Simulation summary

DD-r²SCAN gives La on Zr's site next to interstitial H in ZrSiO4 (I41/amd) (in its lowest form at each charge) (remark: the pair may not be bound; not checked against measurements) a lowest principal value of the elastic dipole (positive if it expands the crystal) (charge -2, Fermi level at the valence band top) of 27.6 eV, a middle principal value of the elastic dipole (positive if it expands the crystal) (charge -2, Fermi level at the valence band top) of 30.3 eV and a highest principal value of the elastic dipole (positive if it expands the crystal) (charge -2, Fermi level at the valence band top) of 34.8 eV.